Simulation summary

Q: What does one-shot HSE06 on r2SCAN+rVV10 orbitals and geometries give for an isolated slab with 6 metal-atom layers built from bulk P21/c ZrO2 in the (001) orientation (2×1, bare, 1 Sn for Zr per cell (54 Å²), dopants in the cation layer just beneath the outermost one) (remark: the same calculation in r2SCAN+rVV10 missed its lab check)?
A: The segregation energy from the film's middle (negative if favorable) is -0.084 eV per Sn.